First-principles data

Q: What does r2SCAN+rVV10//rev-vdW-DF2 give for MoCl4 adsorbed on Si-terminated Mo3Si(110) precovered with 5.9 I per nm² (1.35 nm² cell) (remark: the same calculation in rev-vdW-DF2 missed its lab check on clean surfaces)?
A: The adsorption energy (negative if bound) is -0.44 eV.

Q: What does r2SCAN ΔSCF on r2SCAN+rVV10 geometries give for a Mo atom (in C5MoO5; bonded to 5 C and O, and to 3 Ni of the surface) of reacted Mo(CO)6 (split into C5MoO5 (on Ni) and CO (on Ni)) on uncovered (111) face of nickel (coverage 1.20 per nm²) (remark: not checked against measurements; other products may be lower; less sure for a transition metal in a compound)?
A: The core-level Mo 3d5/2 binding-energy shift (relative to Mo bonded to 6 C in gaseous hexacarbonylmolybdenum, after adding the adsorbate-free surface's work function) is -2.21 eV, the initial-state part of the Mo 3d5/2 shift (relative to Mo bonded to 6 C in gaseous hexacarbonylmolybdenum, after adding the adsorbate-free surface's work function) is 0.52 eV and the final-state (screening) part of the Mo 3d5/2 shift (relative to Mo bonded to 6 C in gaseous hexacarbonylmolybdenum, after adding the adsorbate-free surface's work function) is -2.73 eV.

Task: estimate the ωB97M-V/C-PCM//B3LYP-D4 result for the aqueous cleavage of the Al-Sb bond of AlCl2(H2O)-SbH2 (a cluster model of AlSb) by H3PO4 (3 further explicit waters, etchant at 1 mol/L, a path on which the metal first binds the new group) (remark: this method missed its lab check; includes the metal's uptake of water; the metal may hold too few waters).
Answer: Gibbs energy of the reactant complex relative to the separated reactants (25 °C) -1.8 kJ/mol, Gibbs energy of the first transition state relative to the separated reactants (Al-O forms and H transfer, 25 °C) 20.1 kJ/mol, Gibbs energy of the intermediate relative to the separated reactants (with the bond whole and a new group other than water on the metal, 25 °C) -38.4 kJ/mol, Gibbs energy of the second transition state relative to the separated reactants (Al-Sb breaks and 2 H transfers, 25 °C) -6.3 kJ/mol and Gibbs energy of the product complex relative to the separated reactants (25 °C) -121.1 kJ/mol

Q: What does ωB97M-V/SMD//B3LYP-D4 give for the aqueous-phase scission of the Si-O linkage by HF with H₃O⁺ in the Si(CH₃)F₂-OSiH₃ cluster representing a low-κ organosilicate dielectric (3 further explicit waters, etchant at 1 mol/L, its parts already together, associative path) (remark: this method missed its lab check)?
A: The Gibbs energy of the product complex relative to the separated reactants (25 °C) is 25.2 kJ/mol.

Task: estimate the RPBE result for a molybdenum self-interstitial (Moᵢ) in MoSi₂ [I4/mmm] (remark: the same calculation in r2SCAN missed its lab check on diffusion in compounds; its lowest form is Mo on Si's site plus Si interstitial; a lower path may exist).
Answer: migration barrier (in the basal plane) 1.13 eV, saddle-point energy relative to the unreconstructed defect (in the basal plane) 0.02 eV, migration barrier (along c) 2.31 eV and saddle-point energy relative to the unreconstructed defect (along c) 1.19 eV

Task: estimate the RPBE ΔSCF on r2SCAN+rVV10 geometries result for a C atom (in C2H5O; bonded to 2 H, O and C) of reacted EtOH (split into C2H5O (on Ta) and H (on Ta)) on bare θ-TaN(0001), ending in Ta (coverage 1.12 per nm²) (remark: not checked against measurements; the surface is metastable, as it has a lower form; other products may be lower).
Answer: core-level C 1s binding-energy shift (relative to C bonded to 2 H, O and C in gaseous EtOH, after adding the adsorbate-free surface's work function) -0.86 eV

Task: estimate the r²SCAN result for an O atom (bonded to 3 In; 2.34 Å from the defect) at interstitial H (charge -1; as H on metal; nearest metals Ga at 1.7 Å, In at 2.1 Å, In at 2.1 Å, In at 2.9 Å and Ga at 3.2 Å) in a-In–Ga–Zn–O with cation ratio In:Ga:Zn = 3:2:1 (remark: such values missed their lab check; a learned potential made the glass; usually not the lowest form at this charge).
Answer: quadrupole coupling C_Q of ¹⁷O 4.75 MHz and field-gradient asymmetry η 0.85

Task: estimate the RPBE//rev-vdW-DF2 result for the surface reaction Al(CH₃)₂Cl₂(ads) + NiCl(ads) → Al(CH₃)Cl₂(ads) + Ni(CH₃)Cl(ads) on Al-terminated Ni₂Al₃(101̄1) (remark: the saddle is only one stage's, and another may be higher; DFT didn't follow the whole path).
Answer: activation barrier from the separately adsorbed reactants 0.43 eV